compound; system; method; remark; Bader charge of the reacting O atom at the transition state [e]; Bader charge of the reacting H atom at the transition state [e]; Bader charge of the reacting Al atom at the transition state [e]; Bader charge of the reacting C atom at the transition state [e]
a-SiO2 with an OH site density of 4.1 sites/nm²; "reaction O-H* + AlMe2(OiPr) → O-AlMe(OiPr)* + CH4 (AlMe2(OiPr) = isopropoxodimethylaluminium) at a full inhibitor layer of (dimethylamino)trimethylsilane (bound by SiMe3(NMe2) + H* → SiC3H9* + C2H7N; 2.8 per nm²), less one molecule per cell,, 1.45 nm² of surface per supercell"; r2SCAN+rVV10; "an unconfirmed saddle; one patch of a glass that a learned potential made; the slab has a lower form"; -1.58; 0.54; 2.48; -0.69